{"compound": "the reaction ScBr2* + H* → ScBr* + HBr* on Al/Sc-terminated Al3Sc(111)", "method": "RPBE//rev-vdW-DF2", "remark": "no saddle was found on the path", "ΔE_max of the proposed path vs. separately adsorbed reactants [eV]": 2.60}
{"compound": "gaseous BrF", "system": "name: bromine monofluoride", "method": "ωB97M-V//ωB97X-D3(BJ)", "remark": "not checked against measurements", "vertical ionization potential [eV]": 11.68, "adiabatic IP [eV]": 11.58, "EA_vert [eV]": 0.89, "adiabatic electron affinity (EA_a) [eV]": 2.34}